Compound, Space group, Method, Result, measured
BaI2, #136, DFT-r2SCAN, density 3.80 g/cm³; energy above competing phases 65 meV/atom; cohesive energy 3.54 eV/atom, "BaI2 (Pnma): cohesive energy 3.55 eV per atom (heats of formation); BaI2 (orthorhombic, Pnma): density 5.15 g/cm³ (298 K)"
IrWSe5, P21, r2SCAN+rVV10, density 8.71 g/cm³; energy above competing phases 121 meV/atom; cohesive energy 4.55 eV/atom; states at Fermi level 0.22 per eV per atom, -
NbRuWTe6, #2, r2SCAN+rVV10, density 8.06 g/cm³; energy above competing phases 20 meV/atom; cohesive energy 4.44 eV/atom; states at Fermi level 0.18 per eV per atom, -
Al6Ta2WO9, #150, DFT-r2SCAN, density 7.86 g/cm³; energy above competing phases 37 meV/atom; cohesive energy 6.68 eV/atom; states at Fermi level 0.16 per eV per atom, -
Fr2SrCdAt6, #14, r2SCAN+rVV10, density 6.71 g/cm³; energy above competing phases 7 meV/atom, -
Al2RhSe5, R-3m, r2SCAN+rVV10, density 4.98 g/cm³; energy above competing phases 181 meV/atom; cohesive energy 3.99 eV/atom; states at Fermi level 0.51 per eV per atom, -
CrNi2Ir, #139, DFT-r2SCAN, density 12.53 g/cm³; energy above competing phases 40 meV/atom; cohesive energy 5.06 eV/atom; states at Fermi level 0.83 per eV per atom, -
Cu2RuO5, #15, DFT-r2SCAN, density 5.96 g/cm³; energy above competing phases 26 meV/atom; cohesive energy 4.37 eV/atom, -
Ta4N, P21/c, DFT-r2SCAN, density 15.78 g/cm³; energy above competing phases 10 meV/atom; cohesive energy 7.94 eV/atom; states at Fermi level 0.40 per eV per atom, -
K5Ag8ScF32, P422, DFT-r2SCAN, density 3.94 g/cm³; energy above competing phases 14 meV/atom; cohesive energy 3.21 eV/atom, -
Mg5SiP2, C2/c, r2SCAN+rVV10, density 2.05 g/cm³; energy above competing phases 32 meV/atom; cohesive energy 3.17 eV/atom, -
MgAl2O4, #121, DFT-r2SCAN, density 2.83 g/cm³; energy above competing phases 193 meV/atom; cohesive energy 5.96 eV/atom, "MgAl2O4 (Fd-3m): cohesive energy 6.101 eV per atom; MgAl2O4 (spinel): density 3.6 g/cm³ (polycrystal, true density of electrofused product, pores excluded)"
Ra3SrV2W2O12, #148, r2SCANh, density 8.47 g/cm³; energy above competing phases 49 meV/atom, -
Cu4SnO4, #1, r2SCAN+rVV10, density 7.32 g/cm³; energy above competing phases 80 meV/atom; cohesive energy 4.42 eV/atom; states at Fermi level 0.12 per eV per atom, -
Ga4Bi3Sb, #215, r2SCAN+rVV10, density 6.94 g/cm³; energy above competing phases 8 meV/atom; cohesive energy 2.86 eV/atom; states at Fermi level 0.02 per eV per atom, -
LaGaWO6, #11, DFT-r2SCAN, density 7.07 g/cm³; energy above competing phases 49 meV/atom; cohesive energy 6.25 eV/atom, -
Ti2OSe2, P4/mmm, r2SCAN+rVV10, density 4.11 g/cm³; energy above competing phases 246 meV/atom; cohesive energy 5.37 eV/atom, -
PtAlO2, #166, DFT-r2SCAN, density 10.17 g/cm³; energy above competing phases -9 meV/atom; cohesive energy 5.94 eV/atom; states at Fermi level 0.12 per eV per atom, -
Sr8Ti7VN16, #99, DFT-r2SCAN, density 4.72 g/cm³; energy above competing phases 15 meV/atom; cohesive energy 5.58 eV/atom; states at Fermi level 0.06 per eV per atom, -
MgTaO3, #119, DFT-r2SCAN, density 7.22 g/cm³; energy above competing phases 267 meV/atom; cohesive energy 6.36 eV/atom; states at Fermi level 0.16 per eV per atom, -
SnMoN, #26, r2SCAN+rVV10, density 8.20 g/cm³; energy above competing phases 100 meV/atom; cohesive energy 5.06 eV/atom; states at Fermi level 0.41 per eV per atom, -
BiSc3O6, #14, r2SCAN+rVV10, density 5.67 g/cm³; energy above competing phases 55 meV/atom; cohesive energy 6.44 eV/atom, -
RuAl2Si, #51, DFT-r2SCAN, density 5.00 g/cm³; energy above competing phases 155 meV/atom; cohesive energy 4.96 eV/atom; states at Fermi level 0.31 per eV per atom, -
ScTi2N2, Immm, DFT-r2SCAN, density 4.54 g/cm³; energy above competing phases 49 meV/atom; cohesive energy 6.29 eV/atom; states at Fermi level 0.51 per eV per atom, -
CoGeS4, #166, r2SCAN+rVV10, density 4.15 g/cm³; energy above competing phases 168 meV/atom; cohesive energy 3.84 eV/atom; states at Fermi level 0.41 per eV per atom, -
Co4Sn5, #116, DFT-r2SCAN, density 8.56 g/cm³; energy above competing phases 179 meV/atom; cohesive energy 3.73 eV/atom; states at Fermi level 0.13 per eV per atom, -
Rh2SiB, #164, DFT-r2SCAN, density 8.37 g/cm³; energy above competing phases 256 meV/atom; cohesive energy 5.82 eV/atom; states at Fermi level 0.31 per eV per atom, -
2H epsilon-GaSe, -, r2SCAN+rVV10, density 5.04 g/cm³; energy above competing phases -90 meV/atom; cohesive energy 3.54 eV/atom, GaSe (phase not stated): density 5.03 g/cm³ (298 K)
La2SiN2S2, P-1, r2SCAN+rVV10, density 4.84 g/cm³; energy above competing phases 106 meV/atom; cohesive energy 6.10 eV/atom, -
Ba3H4, #193, DFT-r2SCAN, density 4.23 g/cm³; energy above competing phases 43 meV/atom; cohesive energy 2.71 eV/atom; states at Fermi level 0.34 per eV per atom, -
Ca3Y2Sb4, P41, DFT-r2SCAN, density 4.82 g/cm³; energy above competing phases 27 meV/atom; cohesive energy 4.03 eV/atom, -
Mo5NiP2, Ima2, r2SCAN+rVV10, density 9.09 g/cm³; energy above competing phases 102 meV/atom; cohesive energy 5.56 eV/atom; states at Fermi level 0.80 per eV per atom, -